Formula & Symmetry & System & Theory & Remark & Result \\
\hline
RbCuSe & P63/mmc & - & r²SCAN+rVV10 & - & bulk modulus B 41 GPa \\
Ba3Al2ThO8 & P21 & - & r²SCAN & - & mean atomic volume 15.5 A^3/atom \\
Sc2HfB6 & P6/mmm & - & r²SCAN & - & electrical resistivity of a square nanowire 8 nm wide at 300 K (r2SCAN) 20.1 micro-ohm cm \\
TiOsP & P-62m & (20-21)-oriented surface & r²SCAN+rVV10 & - & electron work function 4.39 eV \\
TiW6Re3 & R-3m & - & r²SCAN & - & magnetic moment 0.00 μ_B/atom \\
Pt6AsS11 & P2/m & - & r²SCAN & without scattering by electrons & κ_ph,a (300 K, r2SCAN BTE) 33.40 W/mK; phonon thermal conductivity along b at 300 K from r²SCAN Boltzmann transport calculations 85.82 W/mK; κ_ph ∥ c (300 K, BTE, r2SCAN) 8.48 W/mK; lattice contribution to the thermal conductivity at 300 K (directional average, single isotope per element, r2SCAN + BTE) 44.71 W/mK; max. principal κ_L (300 K, BTE, r2SCAN) 85.82 W/mK \\
SbB3N3 & P-3 & - & r²SCAN+rVV10 & - & crystallographic density D_x 3.36 g/cm³; formation energy ΔE_cp relative to the most competing phases 31 meV atom⁻¹; cohesive energy (E_coh) 6.33 eV per atom \\
Ta13Nb2 & P42/mnm & - & r²SCAN & - & crystallographic density D_x 15.20 g/cm³; formation energy ΔE_cp relative to the most competing phases 10 meV atom⁻¹; cohesive energy (E_coh) 7.75 eV per atom; density of states at the Fermi level 0.73 per eV per atom \\